Within r2SCAN+D3(BJ), monoclinic InGa2Te2Se [#8] is found to have a mean distance from Te to its 3 nearest neighbours of 2.721 Å. Within r2SCAN+D3(BJ), monoclinic ordered NbTe1.5Se1.5 [#6] is found to have a mean distance from Te to its 3 nearest neighbours of 2.826 Å and a mean distance from Se to its 3 nearest neighbours of 2.690 Å.